Calculated properties

* an O vacancy with added H near the interface of amorphous Al2O3 on bixbyite In2O3(001), 7.3 Å into the bixbyite In2O3 from interface 1: HSE06 hybrid DFT (remark: one site in one model) net spin magnetic moment in charge state +1 0.00 μB, shortest interatomic distance from the H atom to a bonded neighbour, In, charge state +1 2.009 Å, IAO partial charge on H (charge state +1) -0.23 e
* Si dangling bond (backed by two Ge and one O) with added CH3 near the interface of HfO2/SiO2 on Si0.75Ge0.25(001) strained to Si, 0.4 Å into the Si0.75Ge0.25 from interface 4, the lower (001) face of Si0.75Ge0.25 against SiO2: HSE06 hybrid DFT (remark: one site in one model) net spin magnetic moment in charge state 0 0.00 μB
* H_i near the SiO₂/4H-SiC interface, polar (0001) and (000-1) faces, 0.6 Å into the amorphous SiO2 from interface 1, the Si face, (0001), of 4H-SiC against SiO2, bonded to 1 Si at charge +1, bonded to 1 Si at charge -1: HSE06 hybrid DFT (remark: one site in one model) net spin magnetic moment in charge state -1 0.00 μB, shortest interatomic distance from the H atom to a bonded neighbour, Si, charge state -1 1.485 Å, IAO partial charge on H (charge state -1) -0.12 e
* O-vacancy defect near the interface of an amorphous HfO₂ film on amorphous InGaZn₄O₇, 4.0 Å into the amorphous InGaZn4O7 from interface 1, at a site bonded to 1 In + 3 Zn: HSE06 hybrid DFT (remark: one site in one model) net spin magnetic moment in charge state 0 0.00 μB, d_min(Zn-In) across the vacancy, q = 0 2.65 Å